Calculated properties

r2SCAN+rVV10 run on initially clean NbN(100) after O-for-N substitution at 10.3 nm⁻², removal of one surface atom as NO(g), 0.78 nm² supercell (remark: not checked against measurements; a rebuilt layer, which a real surface needn't reach; an upper bound; r2SCAN+rVV10's magnetism here may be an artefact) finished: lowest removal energy found among the sites, with any ligands supplied by the surface = 9.86 eV
RPBE//r2SCAN+rVV10 run on initially bare Ru(0001), after adsorbing 4.0 I per nm², removal of one surface atom as RuI3(g), 0.76 nm² cell (remark: not checked against measurements; an upper bound) finished: lowest removal energy found among the sites, with any ligands supplied by the surface = 8.04 eV
HSE06//r2SCAN+rVV10 run on GaN(10-10) passivated by one NH2 on each outermost Ga and one H on each outermost N, after replacing 4.1 NH2 per nm² by F, removal of one surface atom as GaF3(g), 0.99 nm² supercell (remark: not checked against measurements; an upper bound) finished: lowest removal energy found among the sites, with any ligands supplied by the surface = 6.82 eV
RPBE//r2SCAN+rVV10 run on initially clean Rh(100) after adsorption of 13.9 S atoms per nm², removal of one surface atom as Rh(g), 1.15 nm² supercell (remark: not checked against measurements; a rebuilt layer, which a real surface needn't reach; an upper bound; r2SCAN+rVV10's magnetism here may be an artefact) finished: lowest removal energy found among the sites, with any ligands supplied by the surface = 5.20 eV
rev-vdW-DF2//r2SCAN+rVV10 run on 4H-SiC(000-1), with one H on each top C atom, after adsorbing 4.1 HF per nm², removal of one surface atom as SiF3(g), 0.98 nm² cell (remark: not checked against measurements; a rebuilt layer, which a real surface needn't reach; an upper bound; on the hexagonally stacked one of this polytype's two terraces) finished: lowest removal energy found among the sites, with any ligands supplied by the surface = 3.99 eV
r2SCAN+rVV10 run on InP(110) surface carrying 12.2 adsorbed iodine atoms per nm², with no adsorbates beforehand, removal of one surface atom as InI3(g), 1.47 nm² supercell (remark: not checked against measurements; a lower structure may exist; a rebuilt layer, which a real surface needn't reach; an upper bound) finished: lowest removal energy found among the sites, with any ligands supplied by the surface = 1.64 eV
RPBE//r2SCAN+rVV10 run on hexagonal La2O3 (0001), bare before modification, with 5.8 O/nm² substituted by 2 Cl each, removal of one surface atom as LaCl3(g), 1.20 nm² supercell (remark: not checked against measurements; a rebuilt layer, which a real surface needn't reach; an upper bound) finished: lowest removal energy found among the sites, with any ligands supplied by the surface = 3.75 eV
r2SCAN+rVV10 run on monolayer MoS2 with 5.7 H per nm² adsorbed, removal of one surface atom as H2S(g), 1.40 nm² supercell (remark: not checked against measurements; a rebuilt layer, which a real surface needn't reach; an upper bound; its electronic state is in doubt) finished: lowest removal energy found among the sites, with any ligands supplied by the surface = 0.33 eV
RPBE//r2SCAN+rVV10 run on Ge(111), with one H on each top Ge atom, after adsorbing 1.6 O per nm², removal of one surface atom as Ge(g), 1.25 nm² cell (remark: not checked against measurements; an upper bound) finished: lowest removal energy found among the sites, with any ligands supplied by the surface = 4.66 eV
rev-vdW-DF2//r2SCAN+rVV10 run on initially bare GaAs(110), after adsorbing 22.2 F per nm², removal of one surface atom as GaF(g), 1.35 nm² cell (remark: not checked against measurements; a rebuilt layer, which a real surface needn't reach; an upper bound) finished: lowest removal energy found among the sites, with any ligands supplied by the surface = 1.50 eV
r2SCAN+rVV10 run on initially bare Ag(111), after adsorbing 4.6 H per nm², removal of one surface atom as AgH(g), 0.86 nm² cell (remark: not checked against measurements; an upper bound) finished: lowest removal energy found among the sites, with any ligands supplied by the surface = 3.50 eV
r2SCAN+rVV10 run on RuAl(110) surface carrying 16.0 adsorbed chlorine atoms per nm², with no adsorbates beforehand, removal of one surface atom as Ru(g), 1.00 nm² supercell (remark: not checked against measurements; a rebuilt layer, which a real surface needn't reach; an upper bound; r2SCAN+rVV10's magnetism here may be an artefact) finished: lowest removal energy found among the sites, with any ligands supplied by the surface = 7.27 eV
RPBE//r2SCAN+rVV10 run on initially clean Ir(100) after adsorption of 3.4 N atoms per nm², removal of one surface atom as Ir(g), 1.18 nm² supercell (remark: not checked against measurements; a rebuilt layer, which a real surface needn't reach; an upper bound) finished: lowest removal energy found among the sites, with any ligands supplied by the surface = 6.77 eV
HSE06//r2SCAN+rVV10 run on rearranged form of amorphous SiO2 with OH, after adsorbing 1.4 HF per nm², removal of one surface atom as H2O(g), 1.45 nm² cell (remark: not checked against measurements; a rebuilt layer, which a real surface needn't reach; an upper bound; one patch of a glass that a learned potential made) finished: lowest removal energy found among the sites, with any ligands supplied by the surface = 0.61 eV
rev-vdW-DF2//r2SCAN+rVV10 run on AlN(0001) with every outermost Al singly capped (OH:H2O = 3:1), after adsorptive uptake of 6.0 HCl nm⁻², removal of one surface atom as NH3(g), 1.00 nm² supercell (remark: not checked against measurements; a rebuilt layer, which a real surface needn't reach; an upper bound; the polar slab has an unscreened field; the starting surface has a lower form) finished: lowest removal energy found among the sites, with any ligands supplied by the surface = 0.84 eV
r2SCAN+rVV10 run on ZrN(100) surface carrying 7.2 adsorbed iodine atoms per nm², with no adsorbates beforehand, removal of one surface atom as ZrI(g), 0.84 nm² supercell (remark: not checked against measurements; an upper bound) finished: lowest removal energy found among the sites, with any ligands supplied by the surface = 7.47 eV